DFT results

B2GP-PLYP-D3(BJ)//ωB97X-D3(BJ) predicts that the gas-phase dissociative electron attachment e⁻ + AlMe2(OH2) → AlMe2⁻ + H2O (remark: not checked against measurements) has a thermodynamic threshold (T = 0 K) of -0.32 eV. CCSD(T)//ωB97X-D3(BJ) gives the gas-phase dissociative ionization e⁻ + CH2OH → HOCH + H⁺ + 2 e⁻ (parent molecule: hydroxymethyl radical) (remark: not checked against measurements) a thermodynamic threshold (T = 0 K) of 17.06 eV. PBE0-D3(BJ)//ωB97X-D3(BJ) predicts that the gas-phase dissociative ionization e⁻ + ZnMe(SH) → Zn(SH) + CH3⁺ + 2 e⁻ (remark: not checked against measurements) has a thermodynamic threshold (T = 0 K) of 13.02 eV. PBE0-D3(BJ)//ωB97X-D3(BJ) gives the gas-phase ion-pair formation e⁻ + InMe(hfac) → In(hfac)⁻ + CH3⁺ + e⁻ (hfac: hexafluoroacetylacetonato) (remark: not checked against measurements) a thermodynamic threshold (T = 0 K) of 9.05 eV. r²SCAN-D4//ωB97X-D3(BJ) gives the electron-induced heterolytic cleavage AlFBr$_{2}$ → AlFBr⁺ + Br⁻ in the gas phase (remark: not checked against measurements) a thermodynamic threshold (T = 0 K) of 9.02 eV. CCSD(T)//ωB97X-D3(BJ) predicts that O⁻ production by DEA to gas-phase PdOCl with PdCl as the neutral fragment (remark: not checked against measurements) has a thermodynamic threshold (T = 0 K) of 1.18 eV. ωB97M-V//ωB97X-D3(BJ) predicts that the gas-phase dissociative electron attachment e⁻ + WOCl4(OH2) → WOCl4⁻ + H2O (remark: not checked against measurements) has a thermodynamic threshold (T = 0 K) of -3.21 eV. r²SCAN-D4//ωB97X-D3(BJ) predicts that the gas-phase dissociative ionization e⁻ + Si(tBu)Cl3 → SiCl3 + tBu⁺ + 2 e⁻ (remark: not checked against measurements) has a thermodynamic threshold (T = 0 K) of 10.01 eV. r²SCAN-D4//ωB97X-D3(BJ) predicts that the gas-phase dissociative ionization e⁻ + ZnEt(NHMe) → Zn(NHMe)⁺ + C2H5 + 2 e⁻ (remark: not checked against measurements; a ground state's spin is unsure) has a thermodynamic threshold (T = 0 K) of 10.39 eV. r²SCAN-D4//ωB97X-D3(BJ) predicts that the gas-phase dissociative electron attachment e⁻ + IrMeF3 → IrMeF2 + F⁻ (remark: not checked against measurements; a ground state's spin is unsure) has a thermodynamic threshold (T = 0 K) of -0.14 eV. ωB97M-V//ωB97X-D3(BJ) predicts that the gas-phase dissociative ionization e⁻ + RhF(OH) → RhF + OH⁺ + 2 e⁻ (remark: not checked against measurements) has a thermodynamic threshold (T = 0 K) of 16.27 eV. ωB97M-V//ωB97X-D3(BJ) predicts that the gas-phase dissociative electron attachment e⁻ + InMe(NHtBu) → InMe + NHtBu⁻ (remark: not checked against measurements) has a thermodynamic threshold (T = 0 K) of 0.64 eV. r²SCAN-D4//ωB97X-D3(BJ) predicts that the gas-phase dissociative ionization e⁻ + MeCpH → C6H7 (SMILES [CH2]C1=CC=CC1) + H⁺ + 2 e⁻ (parent molecule: 1-methylcyclopentadiene) has a thermodynamic threshold (T = 0 K) of 16.78 eV. r²SCAN-D4//ωB97X-D3(BJ) gives the gas-phase dissociative ionization e⁻ + HfCl(OH) → HfCl⁺ + OH + 2 e⁻ (remark: not checked against measurements; the spin-orbit correction may lower a closed shell slightly too much) a thermodynamic threshold (T = 0 K) of 12.61 eV. PBE0-D3(BJ)//ωB97X-D3(BJ) gives the gas-phase ion-pair formation e⁻ + GeF4(PH3) → GeF3(PH3)⁺ + F⁻ + e⁻ (remark: not checked against measurements) a thermodynamic threshold (T = 0 K) of 8.82 eV. PBE0-D3(BJ)//ωB97X-D3(BJ) predicts that the gas-phase dissociative ionization e⁻ + MgCl(OiPr) → MgCl + OiPr⁺ (rearranged) + 2 e⁻ (remark: not checked against measurements) has a thermodynamic threshold (T = 0 K) of 9.47 eV. r²SCAN-D4//ωB97X-D3(BJ) predicts that the gas-phase dissociative ionization e⁻ + PhPO3H2 → C6H6O2P (SMILES O=[P](O)c1ccccc1) + OH⁺ + 2 e⁻ (parent molecule: phenylphosphonic acid) (remark: not checked against measurements) has a thermodynamic threshold (T = 0 K) of 17.77 eV. PBE0-D3(BJ)//ωB97X-D3(BJ) gives the dissociative attachment of a free electron to AlOBr (gas phase, products AlBr⁻ and O) (remark: not checked against measurements) a thermodynamic threshold (T = 0 K) of 3.78 eV. ωB97M-V//ωB97X-D3(BJ) predicts that the dissociative (e,2e) reaction of gas-phase SnCl$_{2}$Br$_{2}$ leading to neutral SnClBr$_{2}$ and the Cl⁺ ion (remark: not checked against measurements) has a thermodynamic threshold (T = 0 K) of 16.49 eV. r²SCAN-D4//ωB97X-D3(BJ) predicts that O⁻ production by DEA to gas-phase OsO$_{2}$Cl with OsOCl as the neutral fragment (remark: not checked against measurements; includes a large, rough spin-orbit shift) has a thermodynamic threshold (T = 0 K) of 4.88 eV. B2GP-PLYP-D3(BJ)//ωB97X-D3(BJ) gives the dissociative attachment of a free electron to WOS (gas phase, products WO⁻ and S) (remark: not checked against measurements; a ground state's spin is unsure) a thermodynamic threshold (T = 0 K) of 4.10 eV. r²SCAN-D4//ωB97X-D3(BJ) gives the gas-phase dissociative ionization e⁻ + NbOBr3 → NbOBr2⁺ + Br + 2 e⁻ (remark: not checked against measurements) a thermodynamic threshold (T = 0 K) of 12.31 eV. PBE0-D3(BJ)//ωB97X-D3(BJ) gives O⁻ production by DEA to gas-phase SOCl$_{2}$ with SCl$_{2}$ as the neutral fragment (remark: not checked against measurements) a thermodynamic threshold (T = 0 K) of 3.02 eV. PBE0-D3(BJ)//ωB97X-D3(BJ) gives the dissociative (e,2e) reaction of gas-phase YBr$_{3}$ leading to neutral YBr$_{2}$ and the Br⁺ ion (remark: not checked against measurements) a thermodynamic threshold (T = 0 K) of 16.37 eV.